A surface Ru atom (bonded to H, O and 9 Ru, and to O of the adsorbate; 1.1 Å below the adsorbate-free surface's top heavy atom) beside the adsorbed product of the step MeOH → OMe* + H* (MeOH dissociates at a bond to H) on Ru(0001)-p(2×2)-O (θ = 1/4, hcp sites) (adsorbed at an areal density of 0.99/nm²) was studied in RPBE ΔSCF on r²SCAN+rVV10 geometries (remark: the product may have lower forms), where its Ru 3d5/2 BE (vs. E_F, one-point calibration to experiment) equals 280.25 eV and its Ru 3d5/2 core-level shift with respect to the substrate line equals 0.25 eV.